When a Mn atom (in C7H9Mn; bonded to 5 C, and to 2 O of the surface) of the adsorbed product of the step O-H* + Mn(EtCp)2 → O-Mn(EtCp)* + EtCpH on (101)-oriented α-cristobalite SiO2 with a single-silanol surface concentration of 4.9 × 10¹⁴ cm⁻² (surface concentration Γ = 0.61 nm⁻²) is calculated with PBEsol ΔSCF on r²SCAN+rVV10 geometries (remark: not checked against measurements; the free molecule's spin state is unsure; the product may have lower forms; less sure, as electrons probably drifted into a level that the hole pulls down; about the mean of a spin-split line; less sure for a transition metal in a compound), the core-level Mn 2p3/2 binding-energy shift (relative to Mn bonded to 8 C in gaseous Mn(MeCp)(CO)3) is -0.14 eV.

We ran PBEsol on HSE06 geometries on an O vacancy (charge 0; 5.2 Å into the amorphous SiO2 from the interface; nearest its centre are Si at 1.3 Å, Si at 1.4 Å and O at 2.2 Å) in a stack of SiO2 with an underlying Si3N4 layer (remark: atoms' shifts narrowly missed their lab check; one small model of the interface) and found that its initial-state Si 2p binding-energy shift caused by the defect (one atom 3.9 Å from the defect's centre) is 0.16 eV, its initial-state O 1s binding-energy shift caused by the defect (one atom 4.0 Å from the defect's centre) is 0.04 eV and its initial-state O 1s binding-energy shift caused by the defect (one atom 4.2 Å from the defect's centre) is -0.04 eV.

When a Cl atom (in Cl2HSi; bonded to Si) of reacted SiHCl3 (split into Cl2HSi (on Cu and O) and Cl (on Cu)) on bare (111) face of Cu2O (surface concentration Γ = 0.81 nm⁻²) is calculated with r²SCAN ΔSCF on r²SCAN+rVV10 geometries (remark: its lab check passed, but had no case like this; another termination may be more stable; the surface is metastable, as it has a lower form; includes a rearrangement of the slab; other products may be lower; less sure, as electrons probably drifted into a level that the hole pulls down), the core-level Cl 2p3/2 binding energy (from the vacuum level of the adsorbate-free surface, calibrated to one measured line) is 205.62 eV.

We ran harmonic transition-state theory on RPBE//rev-vdW-DF2 on the reaction SiH3N(CH3)2* → N(CH3)2* + SiH3* on Si-terminated CoSi2(111) precovered with 2.7 Me-amd per nm² (1.49 nm² cell, Me-amd: N,N'-dimethylacetamidinate) (remark: the layer has a lower arrangement that the search missed; the layer rearranges into a higher form than its reference, and a lower one may exist; only an estimate, as no saddle converged; may be too fast, as any rise to the separated fragments isn't counted) and found that its log10 of the reaction probability per collision from the gas (300 °C, if the layer doesn't block it) is -31.3.

We ran PBEsol on HSE06 geometries on a hafnium–zinc defect pair (Hf_Al–Zn_Al) in corundum (alumina) (charge +1, spin 1/2, about C1 symmetry, nucleus: O with 2 Al at 1.86 to 1.88 Å, 1 Hf at 2.09 Å and 1 Zn at 2.12 Å, 3.99 Å from the atom with the most spin) (remark: HSE06, which gave the structure, may spread the hole too far) and found that its isotropic ¹⁷O hyperfine coupling a is -14.3 MHz, its axial ¹⁷O hyperfine coupling b (A∥ = a + 2b) is -17.7 MHz, its quadrupole coupling eQVzz/h of ¹⁷O is 2.81 MHz and its net spin on the atom (in its Voronoi cell) is 0.110 electrons.

We ran HSE06 on r²SCAN geometries on a Zn atom (bonded to 4 O; 2.95 Å from the defect) at an O vacancy (charge +2; the missing O was bonded to 2 Ga and 1 Zn; nearest metals Zn at 2.5 Å, Ga at 2.9 Å, Ga at 2.9 Å, Zn at 2.9 Å and Ga at 3.1 Å) in amorphous Ga-Zn oxide (Ga:Zn = 1:1) (remark: such values missed their lab check; a learned potential made the glass; includes a lasting rearrangement of the glass; the sign means little, as η is near 1) and found that its quadrupole coupling C_Q of ⁶⁷Zn is -24.7 MHz.

When Ni on Ti's site in anatase TiO2 [I41/amd] (net spin 0 μB at charge 0 and 1 μB at charge -1) is calculated with HISS (remark: the same atoms are lower as another defect; such barriers missed their lab check, and real ones can be far lower), the Marcus capture barrier (electron capture at charge 0) is 1.04 eV.

We ran r²SCAN+rVV10 on the band of the symmetric Mo-O stretch of O bonded to three Mo (one mode per cell) at the reacting site after the step OH* → O* + H* (earlier: OH is adsorbed alone) on bare (110)-oriented Mo (in-plane cell area of 1.1 nm²) (remark: not checked against measurements; the product may have lower forms) and found that its infrared intensity (per cell, field normal to the surface) is 4.4 km/mol.

When a nitrogen–strontium defect pair (N_O–Sr_Hf) in monoclinic hafnium oxide [P2_1/c] (lowest-energy configuration for each charge state) is calculated with HSE06 hybrid DFT (remark: not checked against measurements), the lowest principal value of the elastic dipole (positive if it expands the crystal) (charge +3, Fermi level at the valence band top) is 11.8 eV, the middle principal value of the elastic dipole (positive if it expands the crystal) (charge +3, Fermi level at the valence band top) is 22.7 eV and the highest principal value of the elastic dipole (positive if it expands the crystal) (charge +3, Fermi level at the valence band top) is 26.8 eV.

We ran HSE06 hybrid DFT on a pair made of substitutional phosphorus on the silicon site and substitutional vanadium on the silicon site in 4H-silicon carbide (4H polytype, charge 0, spin 1, on the quasi-cubic site of Si and the quasi-cubic site of Si, about C1 symmetry, nucleus: Si with 4 C at 1.85 to 1.90 Å, 3.09 Å from the atom with the most spin) (remark: the isotropic part lacks core polarization) and found that its principal ²⁹Si hyperfine value (smallest in size) is -14.1 MHz, its principal ²⁹Si hyperfine value (middle in size) is -14.2 MHz and its principal ²⁹Si hyperfine value (largest in size) is -17.4 MHz.

We ran r2SCAN meta-GGA on an O atom (bonded to 3 In at 2.03 to 2.16 Å) in glassy In2O3 (non-defective cell, melt-quench realization 5) (remark: such values missed their lab check; a learned potential made the glass) and found that its quadrupole coupling C_Q of ¹⁷O is 4.37 MHz and its field-gradient asymmetry η is 0.81.

When the reaction Si2H5* → SiH2* + SiH3* (decomposition of an adsorbed fragment; the group's SiH3 moves to a surface Si atom that is two bonds from its site, and its Si atom bonds to a surface Ge atom that is two bonds from its site) at the two atoms of one dimer (Si-Si2H5 and Si-H) on otherwise clean Si0.5Ge0.5(001)-2×1 with its in-plane lattice constant fixed to that of Si (strain −2.0%) (A = 2.36 nm² per surface cell) is calculated with RPBE//r²SCAN+rVV10 (remark: not checked against measurements; one random arrangement of the alloy; other bonds change too; the product isn't quite the equation's; the reference surface isn't in its lowest form), the reaction energy is 1.59 eV.

When an O atom (bonded to 3 In; 3.36 Å from the defect) at interstitial H (charge +1; as a hydroxyl; nearest metals Ga at 2.4 Å, Ga at 2.7 Å, In at 2.8 Å, In at 2.8 Å and In at 2.8 Å) in amorphous In-Ga oxide (In:Ga = 1:1) is calculated with r2SCAN meta-GGA (remark: such values missed their lab check; a learned potential made the glass), the quadrupole coupling C_Q of ¹⁷O is 5.09 MHz and the field-gradient asymmetry η is 0.73.

When the elementary step CH3CH(CH3)NH2* + * → CH3CH(CH2)NH2* + H* on NiAl(100) with Al termination is calculated with harmonic transition-state theory on r²SCAN+rVV10//rev-vdW-DF2 (remark: the same calculation in rev-vdW-DF2 missed its lab check on barriers), the log10 of the forward rate constant in s⁻¹ (200 °C) is 3.1, the log10 of the forward rate constant in s⁻¹ (300 °C) is 4.7, the log10 of the forward rate constant in s⁻¹ (400 °C) is 5.8, the log10 of the backward rate constant in s⁻¹ (300 °C, per site at unit coverages) is -3.2 and the log10 of the reaction probability per collision from the gas (300 °C) is 0.0.

We ran r²SCAN molecular dynamics on one impact of a neutral 15 eV Ar atom on reorganized amorphous Si3N4 network with fluorine and NH present (incident along the surface normal, impact point 0.1 Å from the centre of the widest gap among the topmost atoms, path 0.24 Å from H at 1.7 Å below the top and 0.37 Å from N at 2.5 Å below the top, substrate at 0 K) (remark: the total energy wasn't well conserved; one trajectory, not a mean; a learned potential made the glass) and found that its greatest recoil energy of any of the slab's Si atoms is 0.95 eV, its greatest recoil energy of any of the slab's N atoms is 4.29 eV, its greatest recoil energy of any of the slab's F atoms is 0.57 eV and its greatest recoil energy of any of the slab's H atoms is 2.01 eV.

When an O atom (bonded to 1 In and 2 Ga; 3.14 Å from the defect) at an O vacancy (charge +2; the missing O was bonded to 1 In, 2 Ga and 1 Zn; nearest metals In at 2.0 Å, Ga at 2.0 Å, Zn at 2.2 Å, Ga at 2.4 Å and Ga at 3.4 Å) in amorphous In-Ga-Zn oxide (In:Ga:Zn = 2:3:1) is calculated with r2SCAN meta-GGA (remark: such values missed their lab check; a learned potential made the glass; includes a lasting rearrangement of the glass), the quadrupole coupling C_Q of ¹⁷O is 5.84 MHz and the field-gradient asymmetry η is 0.65.